compound	space group	functional	result
In4Sc5Zr	P4/mmm, no. 123	r²SCAN	EFG tensor eigenvalue Vzz for Zr 1.22 ×10²¹ V/m²; EFG asymmetry parameter η at the Zr site 0.00; Zr NQCC (absolute value) 5.20 MHz; highest Zr NQR frequency 1.56 MHz
O8P2SnTi	P21/m, no. 11	r²SCAN	bulk modulus 43.2 GPa
Br6CsKOs	C2, no. 5	HSE	calculated smallest direct gap 1.64 eV
S6Sb2V3	P63/mcm, no. 193	r²SCAN	Sb 5s projected DOS at the Fermi level (states/eV per Sb atom) 0.033; Sb 5p projected DOS at the Fermi level (states/eV per Sb atom) 0.18; V 3d projected DOS at the Fermi level (states/eV per V atom) 0.64; S 3p projected DOS at the Fermi level (states/eV per S atom) 0.049